First-principles data

the reaction IrCl3* → IrCl2* + Cl* on Si-terminated IrSi(011) (axes b < a < c) precovered with 7.6 Si per nm², 1.57 nm² cell | rev-vdW-DF2 (remark: this method missed its lab check on clean surfaces' barriers; no saddle, as the path falls straight to the products) | maximum energy along the proposed reaction path, relative to the gas-phase reactant -6.32 eV
SiCl3N(C(CH3)(NCH3))(CH3)* → SiCl2N(C(CH3)(NCH3))(CH3)* + Cl* step on ScSi(010) (Sc/Si termination, axes c < a < b) | RPBE//rev-vdW-DF2 (remark: no saddle, as the path falls straight to the products; a reactant or product has no intact minimum) | maximum energy along the proposed reaction path, relative to the gas-phase reactant -0.38 eV
elementary step MoO2Br2* → MoOBr2* + O* on NH-covered Mo(321) with 12.6 preadsorbed NH per nm², 1.11 nm² cell | RPBE//rev-vdW-DF2 (remark: the barrier may be far too high, as the top wasn't joined to the reactant; no saddle, as the path falls straight to the products) | maximum energy along the proposed reaction path, relative to the gas-phase reactant -1.44 eV
reaction AlH(CH3)2* → AlH(CH3)* + CH3* on Al-terminated γ-TiAl(110) precovered with 3.7 CH3CH(CH3)O per nm², 1.37 nm² cell | rev-vdW-DF2 (remark: this method missed its lab check on clean surfaces' barriers; the layer rearranges into a higher form than its reference, and a lower one may exist; the search may have missed a lower arrangement of the layer; the barrier may be far too high, as the top wasn't joined to the reactant; any barrier to entering the layer is left out; no saddle, as the path falls straight to the products; further bonds break past the saddle) | maximum energy along the proposed reaction path, relative to the gas-phase reactant -0.60 eV
SiH2Cl2* → SiHCl2* + H* reaction on Ru-precovered (16.5 Ru/nm²) RuSi(110) of CsCl type with Ru/Si termination, 0.97 nm² cell | RPBE//rev-vdW-DF2 (remark: the surface itself rearranges; the program warned about an electronic state; no saddle was found on the path; further bonds break past the saddle; the top lies below the separated reactants or products) | maximum energy along the proposed reaction path, relative to the gas-phase reactant 0.10 eV
SiH2I2* → SiH2I* + I* step on Si-terminated TaSi2(10-12) at a CH3O precoverage of 7.9 nm⁻², 1.53 nm² cell | rev-vdW-DF2 (remark: this method missed its lab check on clean surfaces' barriers; the layer has a lower arrangement that the search missed; the surface itself rearranges; counts from the reactant's rearranged layer; the top may be too high, as its layer is in a higher form than the reactant's; the search may have missed a lower arrangement of the layer; may include a further rebuilding of the surface; the barrier may be far too high, as the top wasn't joined to the reactant; no saddle, as the path falls straight to the products; further bonds break past the saddle) | maximum energy along the proposed reaction path, relative to the gas-phase reactant 0.85 eV